{"compound": "CoO4S", "space_group": "No. 63", "method": "DFT (PBE)", "largest atomic spin magnetic moment [μB]": 2.509, "lab value": "ordered moment = 3.3 μB (CrVO4 type, for Co)"}
{"compound": "CaMn2O12Si4", "space_group": "No. 5", "method": "r2SCAN meta-GGA", "remark": "doubtful: differences from other cells or methods may come from unequal k-meshes, smearings or other settings", "largest atomic spin magnetic moment [μB]": 3.289}
{"compound": "Cr2Mn2O8Sr", "space_group": "No. 12", "method": "r2SCAN meta-GGA", "largest atomic spin magnetic moment [μB]": 3.040}
{"compound": "NiBi2S2Te2", "system": "sheet", "method": "DFT (PBE)", "largest atomic spin magnetic moment [μB]": 1.065}
{"compound": "ordered MnSe0.5Te0.5", "space_group": "No. 21", "method": "RPBE", "largest atomic spin magnetic moment [μB]": 4.037}
{"compound": "Fe2O6Rb5V", "space_group": "No. 122", "method": "PBE+U", "largest atomic spin magnetic moment [μB]": 3.650}
{"compound": "BiMn2O6Sb", "space_group": "No. 146", "system": "FM state", "method": "PBE+U", "largest atomic spin magnetic moment [μB]": 4.042}
{"compound": "Mn2RhCo5B2", "space_group": "P4/mbm", "method": "DFT (PBE)", "largest atomic spin magnetic moment [μB]": 3.380}
{"compound": "rutile-type F2V", "system": "under biaxial strain of +0.5% in the (001) plane", "method": "TPSS", "largest atomic spin magnetic moment [μB]": 2.682}
{"compound": "NiBr2", "system": "sheet", "method": "HSE06 hybrid DFT", "largest atomic spin magnetic moment [μB]": 1.595}
{"compound": "SSeV", "system": "sheet, biaxially strained in plane by +0.5%", "method": "HSE06 hybrid DFT", "largest atomic spin magnetic moment [μB]": 1.240}
{"compound": "Na2NiO6Se2", "space_group": "No. 166", "method": "PBE+U", "largest atomic spin magnetic moment [μB]": 1.790}